Crystal; System; Method; Result
product complex of the gas-phase reaction Hf(N(CH3)2)4 + cyclo[NHSiH2NHSiH2] → Hf(cyclo[NSiH2NHSiH2])(N(CH3)2)3 + HN(CH3)2; "singlet; second reactant: a molecular model of a silazane ring of two Si; surface modeled: silicon nitride"; ωB97X-D3(BJ); "bond length d_Hf–Si of the additional bond between the two reacting species 2.97 angstrom; Mayer bond order of the additional Hf–Si bond between the two reactants 0.18; bond length d_N–Si of the additional bond between the two reacting species 2.14 angstrom; Mayer bond order of the additional N–Si bond between the two reactants 0.45; Hirshfeld fragment charge (first reactant) 0.40 e"
gas-phase reaction Hf(CH3)2Cp2 + SiH(OSiH3)3 → Hf(Si(OSiH3)3)(CH3)Cp2 + CH4; "second reactant: a molecular model of a hydride; surface modeled: silica"; ωB97X-D3(BJ); "length of the newly formed Hf–Si bond in the first product 2.68 angstrom; Hf-Si Mayer BO (bond formed, product 1) 0.83; Hf Hirshfeld charge (first product) 0.45 e; r(H–C) for the bond formed in the second product 1.10 angstrom; H–C Mayer bond order in the second product (new bond) 1.00"
gas-phase reaction HfCpCl3 + SiH(OSiH3)3 → Hf(Si(OSiH3)3)CpCl2 + HCl; "second reactant: a molecular model of a hydride; surface modeled: silica"; ωB97X-D3(BJ); "length of the newly formed Hf–Si bond in the first product 2.68 angstrom; Hf-Si Mayer BO (bond formed, product 1) 0.92; Hf Hirshfeld charge (first product) 0.49 e; r(H–Cl) for the bond formed in the second product 1.28 angstrom; H–Cl Mayer bond order in the second product (new bond) 0.99"
gaseous Hf(SiMe3)(NMe2)3; -; PBE0-D3(BJ); "Hf-Si bond length (central atom to ligand) 2.746 angstrom; Hf-N bond length (central atom to ligand) 2.016 angstrom; q_IAO of the central Hf 1.17 e; Bader charge of the central Hf atom 2.21 e"
gas-phase formation of Hf(SiH3)I3 and HI from HfI4 and SiH4 by silylation; -; ωB97X-D3(BJ); "length of the newly formed Hf–Si bond in the first product 2.68 angstrom; Hf-Si Mayer BO (bond formed, product 1) 1.00; Hf Hirshfeld charge (first product) 0.40 e; r(H–I) for the bond formed in the second product 1.61 angstrom; H–I Mayer bond order in the second product (new bond) 0.99"